Within MACE-MPA-0 (machine-learned potential), AlGa3Ti2O10 [Cm] is found to have a polycrystalline transverse sound velocity of 3.816 km s⁻¹ and a Debye characteristic temperature from elastic data of 567.2 K.
Within HSE06+D3(BJ), MoReS3Te [Pm] is found to have a theoretical E_gap of 0.00 eV.